r2SCAN+rVV10 gives the reaction H* → H(g) (desorption of a radical) at a surface Ga atom on otherwise unpassivated GaP(110) surface (one P neighbor left uncapped, A_cell = 1.25 nm²) a r_Ga-H of the bond to be broken, before breaking of 1.55 angstrom.